Compound	Case	Method	Remark	Result
free-standing HfO$_{2}$ slab (parent phase: polar orthorhombic Pca21, orientation: (001), cation layers: 6)	polar axis c, in-plane lattice relaxed, with areas as cut, with 1 × (OH⁻ added on the positive face and H⁺ added on the negative face) per 26 Å² cell	one-shot HSE06 on r2SCAN+rVV10 orbitals and geometries	not checked against measurements; rough, as the bare film leaves this phase	reaction energy relative to the bare film per pair of charges added to the surfaces, with uptake of H$_{2}$O (negative if favorable) 0.300 eV
free-standing Hf$_{0.5}$Zr$_{0.5}$O$_{2}$ slab (parent phase: polar orthorhombic Pca21, orientation: (001), cation layers: 6)	P along c, Hf and Zr ordered on alternate planes, adsorption of 1 × (F⁻ on the positive side, H⁺ on the negative side) per 26 Å²	PBEsol on r2SCAN+rVV10 geometries	not checked against measurements; rough, as the bare film leaves this phase	reaction energy relative to the bare film per pair of charges added to the surfaces, with uptake of HF (negative if favorable) -1.401 eV